When lithium copper phosphide (LiCu2P2) [#139] is calculated with r2SCAN meta-GGA (remark: metallic, and in good metals electrons carry most of the heat), the electronic thermal conductivity from the Wiedemann–Franz law at room temperature is 73 W/m·K, the Pugh ratio (K/G) is 2.45, the P-wave velocity VP is 5.78 km/s, the transverse elastic wave velocity vt is 2.97 km/s, the average acoustic velocity is 3.33 km/s, the T_Debye is 410 K and the minimum lattice thermal conductivity is 1.1 W/m·K.

When magnesium iron tungsten oxide (Mg2FeWO6) [#14] is calculated with r2SCAN+U, the net spin moment is 0.0 μB per atom.

We ran r2SCAN meta-GGA on the Ag-In-Ga compound AgIn2Ga2 [#72] and found that its electronic density of states at the Fermi level N(EF) is 0.34 per eV per atom.

When CoMnAsO6 [#15] is calculated with r2SCAN+U, the formation energy is -1.4 eV/atom.

When the Ca-Pt-In-Ga compound CaPtInGa [#36] is calculated with r2SCAN meta-GGA, the average QTAIM atomic volume of Ca is 13.8 Å³, the average QTAIM atomic volume of Pt is 27.0 Å³, the average QTAIM atomic volume of In is 23.4 Å³ and the average QTAIM atomic volume of Ga is 19.1 Å³.

When the Fe-Co compound FeCo5 [#164] is calculated with r2SCAN meta-GGA, the ħω_p (intraband, unscreened) is 7.62 eV, the minimum unscreened plasma energy over polarizations is 7.56 eV, the energy of the lowest-lying plasmon is 15.49 eV, the localised surface plasmon Q factor (−ε1/ε2) for 633 nm light is 0.21, the αs (opaque sample) is 30 % and the daylight transmittance of a 10 nm film is 29 %.

We ran r2SCAN+rVV10 on half-Heusler GdPdBi and found that its largest local spin moment inside an integration sphere is 7.07 μB.

When Bi2TeSeBr2 [#156] is calculated with r2SCAN+rVV10, the average QTAIM atomic volume of Bi is 24.8 Å³, the average QTAIM atomic volume of Te is 41.4 Å³, the average QTAIM atomic volume of Se is 35.1 Å³ and the average QTAIM atomic volume of Br is 36.9 Å³.

We ran r2SCAN meta-GGA on the Sc-Pt-Ga compound ScPt2Ga [#63] and found that its ħω_p (intraband, unscreened) is 4.24 eV, its minimum unscreened plasma energy over polarizations is 3.31 eV, its energy of the lowest-lying plasmon is 13.50 eV, its αs (opaque sample) is 46 %, its daylight transmittance of a 10 nm film is 26 % and its bandwidth of hyperbolic dispersion is 0.00 eV.

When C8H10K4O13 [#5] is calculated with r2SCAN+rVV10, the rigidity modulus is 10.2 GPa, the tensile modulus is 27.3 GPa, the Poisson's ratio (μ) is 0.34, the crystal density is 2.07 g cm⁻³, the bulk modulus is 28.0 GPa and the universal anisotropy factor AU is 1.4.

We ran r2SCAN meta-GGA on Y6Zn2S3 [C2/m] and found that its minimum Y–S interatomic distance is 2.75 Å and its minimum Y–Zn interatomic distance is 2.87 Å.

We ran r2SCAN meta-GGA on magnesium iridium thallium hydride (MgIrTlH6) [#149] and found that its energy above the ground-state hull is 27 meV atom⁻¹, its cohesive energy (E_coh) is 3.00 eV/atom, its crystal density is 6.28 g cm⁻³ and its E_form (SOC) is -0.207 eV/atom.

When lithium copper hydride (Li3CuH4) [#31] is calculated with r2SCAN meta-GGA, the calculated minimum direct band gap is 2.60 eV.

We ran r2SCAN meta-GGA on thallium cadmium hafnium fluoride (TlCdHfF7) [#63] and found that its electron effective mass for density of states calculations is 1.6 m0, its NC (300 K) is 4.9e+19 cm⁻³, its splitting between the lowest and second-lowest conduction bands is 0.63 eV, its mh* is 5.4 m0, its valence band DOS mass is 11 m0 and its NV (300 K) is 9.3e+20 cm⁻³.

We ran r2SCAN meta-GGA on Ca2MgRhO6 [C2/m] and found that its average QTAIM atomic volume of Ca is 11.7 Å³, its average QTAIM atomic volume of Mg is 4.4 Å³, its average QTAIM atomic volume of Rh is 9.3 Å³ and its average QTAIM atomic volume of O is 12.8 Å³.

We ran r2SCAN meta-GGA on the Pd-Pt-Bi compound Pd4PtBi2 [#12] and found that its average interband ε₂ between 800 and 2500 nm is 47.

When the Ca-Pd-Au compound Ca6PdAu5 [#65] is calculated with r2SCAN meta-GGA, the n(Pd 4d) per atom summed over filled states is 9.7, the occupied Pd 4d band centre relative to EF is -2.70 eV, the n(Au 5d) per atom summed over filled states is 9.8 and the occupied Au 5d band centre relative to EF is -4.81 eV.

We ran r2SCAN+U+rVV10 on cesium lithium manganese chloride (Cs2LiMnCl6) [#12] and found that its opposite-spin valence band edge below the VBM is 0.66 eV and its conduction band edge splitting ΔEc between spin channels is 2.63 eV.

When Ti6ZnC [R-3] is calculated with r2SCAN meta-GGA, the minimum Ti–C interatomic distance is 2.07 Å and the minimum Ti–Zn interatomic distance is 2.89 Å.

When barium scandium gallium oxide (Ba6Sc2Ga4O15) [#13] is calculated with r2SCAN meta-GGA, the n(Ga 4p) per atom summed over filled states is 0.8, the centroid of the occupied Ga 4p PDOS (E_VBM = 0) is -2.66 eV, the n(O 2p) per atom summed over filled states is 5.2 and the centroid of the occupied O 2p PDOS (E_VBM = 0) is -1.41 eV.

We ran r2SCAN meta-GGA on the Sc-Mo compound ScMo3 [#71] and found that its average partial charge on scandium by Bader partitioning is 1.35 e and its average partial charge on molybdenum by Bader partitioning is -0.45 e.

When strontium titanium ruthenium oxide (Sr2TiRuO6) [#225] is calculated with r2SCAN meta-GGA, the volume magnetization μ0M is 0.19 T and the spin polarisation P(EF) is -100 %.

When C16H12N6O6 [P21/c] is calculated with r2SCAN+rVV10, the average QTAIM atomic volume of C is 8.3 Å³, the average QTAIM atomic volume of H is 3.6 Å³, the average QTAIM atomic volume of O is 17.5 Å³ and the average QTAIM atomic volume of N is 16.1 Å³.

When GdPtF7 [P21/c] is calculated with r2SCAN shifted to the HSE06 gap, the b-axis refractive index at 589 nm is 1.65, the refractive index at 589 nm nearly normal to the ab plane is 1.65 and the n (λ = 589 nm, E at 8° to a) is 1.66.

When the Y-Zr-In compound YZrIn2 [#47] is calculated with r2SCAN meta-GGA, the mean atomic spin moment of yttrium including its induced spin density is 0.48 μB and the mean atomic spin moment of zirconium including its induced spin density is 0.42 μB.

We ran r2SCAN+rVV10 on AcH2At [#164] and found that its n(Ac 6d) per atom summed over filled states is 1.9, its centroid of the occupied Ac 6d PDOS (E_VBM = 0) is -2.03 eV, its n(Ac 5f) per atom summed over filled states is 0.4, its centroid of the occupied Ac 5f PDOS (E_VBM = 0) is -1.42 eV, its n(H 1s) per atom summed over filled states is 1.1 and its centroid of the occupied H 1s PDOS (E_VBM = 0) is -2.05 eV.

When the V-Fe-Ni compound V2FeNi [#123] is calculated with r2SCAN with spin–orbit coupling, the total spin magnetisation (μ₀M_spin) is 0.41 T.

When barium rhodium nitride (Ba2RhN2) [#139] is calculated with r2SCAN meta-GGA, the electronic density of states at the Fermi level N(EF) is 0.68 per eV per atom.

When rubidium potassium iron oxide (Rb3KFe2O8) [#164] is calculated with r2SCAN+U, the net spin moment is 0.0 μB per atom.

We ran r2SCAN meta-GGA on the Mn-Pd-Au compound MnPd6Au [#123] (remark: metallic, and in good metals electrons carry most of the heat) and found that its Pugh ratio (K/G) is 3.30, its P-wave velocity VP is 4.42 km/s, its transverse elastic wave velocity vt is 2.05 km/s, its average acoustic velocity is 2.31 km/s, its T_Debye is 278 K and its minimum lattice thermal conductivity is 0.77 W/m·K.

When potassium lead mercury fluoride (K2PbHgF8) [#10] is calculated with r2SCAN meta-GGA, the minimum Hg–F interatomic distance is 2.00 Å, the minimum Pb–F interatomic distance is 2.07 Å and the minimum K–F interatomic distance is 2.62 Å.

When Ba2ScO3Br [P4/nmm] is calculated with r2SCAN meta-GGA, the VB1–VB2 splitting is 0.00 eV.